DFT results

Ga2B2N2SbAs [Cm, No. 8] by BEEF-vdW → ΔHf 0.01 eV/atom
LaYH4 [P4/nmm], 2 + 2 superlattice by DFT-PBEsol → ΔHf -0.72 eV/atom
La5YAu4In2 [I4mm, No. 107] by PET-OMat-S (machine-learned potential) → ΔHf -0.71 eV/atom
Zn3N2 [C2/m, No. 12] by PET-MAD-S 1.6 (machine-learned potential) → ΔHf 0.03 eV/atom [experiment: Zn3N2 (cubic, Ia-3): formation enthalpy = -0.0468 eV/atom (298 K)]
Pt3SiGe [Cmcm, No. 63] by DFT-HSE06 → ΔHf -0.68 eV/atom
TaNiSi4 [R-3m] by DFT-PBEsol → ΔHf -0.28 eV/atom
Sn2SeTe [Pmm2] by DFT-r2SCAN → ΔHf -0.31 eV/atom
CaPtTe [I4_1md, No. 109] by r²SCAN+SOC → ΔHf -1.05 eV/atom
Cu2SnSSe2 [Cmc21] by DFT (LDA) (remark: doubtful: it includes the strain energy of another functional's geometry) → ΔHf -0.29 eV/atom
HgHfBr6 [R-3, No. 148] by DFT-PBEsol → ΔHf -1.15 eV/atom
sodalite-type Mg4P6N12S by DFT-PBEsol → ΔHf -0.95 eV/atom
Ti2Sn3S7Se3 [P3m1, No. 156] by SCAN+rVV10 (remark: doubtful: it includes the strain energy of another functional's geometry) → ΔHf -0.82 eV/atom